Computed values

lithium hexatitanate in #12 by r2SCAN → theoretical density 3.25 g/cm3, formation energy ΔEcp relative to the most competing phases 27 meV/atom, atomisation energy per atom 6.41 eV atom⁻¹
GaPO4 in C2221 by r2SCAN → net spin moment 0.0 μ_B/atom
F8NaYZn2 in #97, (112)-oriented surface by r2SCAN → specific surface energy 0.4 J m-2
AgEu2Ga7 in #115 by r2SCAN → V/N 20 Å^3/atom
barium magnesium fluoride in #63 by r2SCAN+rVV10 → net spin moment 0.0 μ_B/atom
Co7Hf2 in #69, (101)-oriented surface by r2SCAN → specific surface energy 2.4 J m-2
silicon monotelluride in #36 by r2SCAN → computed bandgap 0.6 eV; vs experimental value: SiTe (amorphous): optical gap = 1.24 eV (mobility edge to mobility edge transition, pump-probe reflectivity)
Sr3In(BO3)3 in R-3 by r2SCAN → net spin moment 0.0 μ_B/atom
Fe3IrSc2 in #194 by r2SCAN → V/N 15 Å^3/atom
CoNb4Si in #124, (210)-oriented surface, spin-restricted by PBEsol → specific surface energy 2.9 J m-2
Fe8Ga4Y in #139 by r2SCAN → enthalpy of formation -0.1 eV atom⁻¹
Al3CrO6 in #146 by harmonic phonons (r2SCAN+U, with PBEsol+U's Born charges) → lowest optical phonon frequency at Γ from r2SCAN+U (negative if imaginary) 291 cm^-1, highest Γ-point phonon frequency without LO-TO splitting (r2SCAN+U) 741 cm^-1, lowest phonon frequency at cell-doubling wave vectors (r2SCAN+U, negative if imaginary) 196 cm^-1, largest imaginary phonon frequency (r2SCAN+U, reported as negative, 0 if none) 0 cm^-1, phonon ω_max (r2SCAN+U) 831 cm^-1, average vibrational frequency from r2SCAN with a Hubbard U correction 480 cm^-1
Si3Ti3V2 in #193 by PBEsol+DMFT at 600 K with a fixed double counting → magnetic-ion contribution to the states at the poorer edge of the DMFT gap (0 if there is no gap or a wide band sets it) 0.00 %
VW3 in #225, (211)-oriented surface by r2SCAN → work function Φ 4.2 eV
CsH2KO2 in #4 by r2SCAN+rVV10 → V/N 16 Å^3/atom
ordered Sr0.75Ca0.25S in #65 by r2SCAN → theoretical density 3.38 g/cm3, formation energy ΔEcp relative to the most competing phases 14 meV/atom, atomisation energy per atom 4.86 eV atom⁻¹
CrO6SmTe in #163 by HSE06 (remark: 4f levels left out) → computed direct band gap 4.73 eV
Bi4Mg5Sr in #164 by HSE06 (remark: without spin-orbit coupling) → computed bandgap 0.6 eV
CaAl12Si4O27 in P-3 by r2SCAN+rVV10 → theoretical density 3.89 g/cm3, formation energy ΔEcp relative to the most competing phases 24 meV/atom, atomisation energy per atom 6.55 eV atom⁻¹
BrCu6I5 in #8, (33-1)-oriented surface by r2SCAN+rVV10 → specific surface energy 0.2 J m-2
Co2CuGe2 in #51, (010)-oriented surface by r2SCAN → specific surface energy 1.5 J m-2
O3TiV in #148 by HSE06 → net spin moment 0.0 μ_B/atom
rock-salt CsF in Fm-3m by r2SCAN+rVV10 → bulk modulus B 29 GPa; vs experimental value: bulk modulus = 23.5 GPa (NaCl structure, 298 K, adiabatic)
columbite-type NiV2O6 in Pbcn, (011) surface by r2SCAN+U → specific surface energy 0.8 J m-2